HSE06 gives tetragonal Cu₂BiTbO₂S₂ (P4mm) a calculated density of 7.83 g/cc.
r2SCAN+rVV10 predicts that MgCd4S5 (I-4) has a calculated density of 4.31 g/cc, a formation energy ΔEcp relative to the most competing phases of 13 meV atom⁻¹ and an E_coh per atom of 3.20 eV per atom.
HSE06 predicts that BaCu8In7O15F (Cm) has a calculated density of 6.11 g/cc and a formation energy ΔEcp relative to the most competing phases of 79 meV atom⁻¹.
r2SCAN predicts that hexagonal Be₂Hf₅C₄ (P6₃/mmc) has a calculated density of 11.52 g/cc, a formation energy ΔEcp relative to the most competing phases of 71 meV atom⁻¹, an E_coh per atom of 7.16 eV per atom and a DOS at EF of 0.22 per eV per atom.
r2SCAN+rVV10 predicts that cubic AlInNaRbF₆ (F-43m) has a calculated density of 4.34 g/cc and an E_coh per atom of 4.57 eV per atom.
r2SCAN gives orthorhombic Al₂LaN₃ (Cmc2₁) a calculated density of 4.93 g/cc, a formation energy ΔEcp relative to the most competing phases of 44 meV atom⁻¹ and an E_coh per atom of 5.81 eV per atom.
r2SCAN gives rhombohedral Co₈NbHf₂Sc (R3m) a calculated density of 9.96 g/cc, a formation energy ΔEcp relative to the most competing phases of 43 meV atom⁻¹, an E_coh per atom of 5.29 eV per atom and a DOS at EF of 0.70 per eV per atom.
r2SCAN gives cubic Ge₆Si₃P₄S₁₂ (P-43m) a calculated density of 1.36 g/cc, a formation energy ΔEcp relative to the most competing phases of 46 meV atom⁻¹ and an E_coh per atom of 3.84 eV per atom.
r2SCAN gives Li14Zn12N13 (P1) a calculated density of 4.76 g/cc, a formation energy ΔEcp relative to the most competing phases of 10 meV atom⁻¹, an E_coh per atom of 3.00 eV per atom and a DOS at EF of 0.16 per eV per atom.
r2SCAN gives BeGe (P213) a calculated density of 5.02 g/cc, a formation energy ΔEcp relative to the most competing phases of 622 meV atom⁻¹, an E_coh per atom of 3.22 eV per atom and a DOS at EF of 0.37 per eV per atom.
r2SCAN+rVV10 predicts that orthorhombic Rh₂BaSb₂ (Pnma) has a calculated density of 7.95 g/cc, a formation energy ΔEcp relative to the most competing phases of -45 meV atom⁻¹, an E_coh per atom of 4.70 eV per atom and a DOS at EF of 0.27 per eV per atom.
r2SCAN gives tetragonal Sc₅Si₄N₅ (P4/mmm) a calculated density of 3.83 g/cc, a formation energy ΔEcp relative to the most competing phases of 186 meV atom⁻¹, an E_coh per atom of 5.85 eV per atom and a DOS at EF of 0.18 per eV per atom.
r2SCAN+rVV10 predicts that tetragonal Ti₃Zn₂Se₂S₆ (P4₃2₁2) has a calculated density of 3.90 g/cc and an E_coh per atom of 4.43 eV per atom.
r2SCAN gives FeNiSiP5 (C2/m) a calculated density of 4.19 g/cc and an E_coh per atom of 4.17 eV per atom.
r2SCAN predicts that Mg2Ni3Pt (P63/mmc) has a calculated density of 8.45 g/cc, a formation energy ΔEcp relative to the most competing phases of 42 meV atom⁻¹, an E_coh per atom of 4.19 eV per atom and a DOS at EF of 0.63 per eV per atom.
r2SCAN gives NiZr2Te4 (C2/m) a calculated density of 7.04 g/cc, a formation energy ΔEcp relative to the most competing phases of 104 meV atom⁻¹, an E_coh per atom of 4.40 eV per atom and a DOS at EF of 0.36 per eV per atom.
r2SCAN+rVV10 gives tetragonal SnAl₂BeAs₄ (I-4) a calculated density of 4.46 g/cc, a formation energy ΔEcp relative to the most competing phases of 7 meV atom⁻¹ and an E_coh per atom of 3.81 eV per atom.
r2SCAN gives orthorhombic PbTi₂B (Cmcm) a calculated density of 7.65 g/cc, a formation energy ΔEcp relative to the most competing phases of 139 meV atom⁻¹, an E_coh per atom of 4.97 eV per atom and a DOS at EF of 0.61 per eV per atom.
r2SCAN+U predicts that CuMn6O13 (P-1) has a calculated density of 4.69 g/cc and a formation energy ΔEcp relative to the most competing phases of 46 meV atom⁻¹.
r2SCAN gives rhombohedral PdCa₄O₆ (R-3c) a calculated density of 4.33 g/cc, a formation energy ΔEcp relative to the most competing phases of -2 meV atom⁻¹ and an E_coh per atom of 5.22 eV per atom.
r2SCAN+rVV10 gives orthorhombic NiGeO₄ (Pnma) a calculated density of 5.89 g/cc, a formation energy ΔEcp relative to the most competing phases of 36 meV atom⁻¹ and an E_coh per atom of 4.78 eV per atom.
r2SCAN+U predicts that NiCoSiO4 (Imma) has a calculated density of 5.23 g/cc and a formation energy ΔEcp relative to the most competing phases of 14 meV atom⁻¹.
r2SCAN predicts that quaternary Heusler AlCoFeTi has a calculated density of 6.59 g/cc, a formation energy ΔEcp relative to the most competing phases of -14 meV atom⁻¹ and an E_coh per atom of 4.88 eV per atom.
r2SCAN+U predicts that rhombohedral Mo₄K₃O₁₂ (R-3) has a calculated density of 3.70 g/cc and a formation energy ΔEcp relative to the most competing phases of 18 meV atom⁻¹.
r2SCAN gives CuZr16CN14 (P3m1) (no spin) a calculated density of 7.19 g/cc, an E_coh per atom of 6.99 eV per atom and a DOS at EF of 0.24 per eV per atom.
r2SCAN predicts that ScAlN2 (P3m1) has a calculated density of 3.68 g/cc, a formation energy ΔEcp relative to the most competing phases of 216 meV atom⁻¹ and an E_coh per atom of 5.99 eV per atom.
HSEsol gives monoclinic Al₁₆NiPb₇Se₁₆S₁₆ (P2) a calculated density of 4.65 g/cc and a formation energy ΔEcp relative to the most competing phases of 46 meV atom⁻¹.
PBEsol gives tetragonal Ru₂LaCa₄ICl (I4/mcm) a calculated density of 4.67 g/cc, a formation energy ΔEcp relative to the most competing phases of 107 meV atom⁻¹ and a DOS at EF of 0.57 per eV per atom.
r2SCAN+U predicts that orthorhombic VCu₃O₄ (Pmn2₁) has a calculated density of 5.71 g/cc and a formation energy ΔEcp relative to the most competing phases of 35 meV atom⁻¹.
r2SCAN predicts that cubic CdTe has a calculated density of 5.65 g/cc, a formation energy ΔEcp relative to the most competing phases of -333 meV atom⁻¹ and an E_coh per atom of 2.24 eV per atom. When it is measured, the density is 5.86 g/cm³ (300 K) and the cohesive energy is 96 kcal/mol (four-coordinate structure).
r2SCAN gives cubic TiC₂N₄ (Pn-3m) a calculated density of 1.17 g/cc, a formation energy ΔEcp relative to the most competing phases of 231 meV atom⁻¹ and an E_coh per atom of 5.92 eV per atom.
r2SCAN+rVV10 gives eulytite (Bi₄Si₃O₁₂) a calculated density of 6.87 g/cc, a formation energy ΔEcp relative to the most competing phases of -18 meV atom⁻¹ and an E_coh per atom of 5.32 eV per atom. When it is measured, the density is 6.6 g/cm³ (eulytite, 298 K).